Computed values

LAK on r²SCAN geometries gives an O atom (bonded to 3 In and 1 Ga; 2.93 Å from the defect) at an O vacancy holding one H (charge -1; as H on metal; the missing O was bonded to 2 In and 1 Ga; nearest metals Zn at 1.7 Å, In at 2.0 Å, In at 2.5 Å, Zn at 3.0 Å and Ga at 3.5 Å) in amorphous InGaZnO4 (cooled at 270 K/ps) (remark: such values missed their lab check; a learned potential made the glass; it may ionize in a larger cell; metals trap two of the electrons, and in HSE06 such forms are almost never as stable as charge +1) a C_Q(¹⁷O) of -1.50 MHz.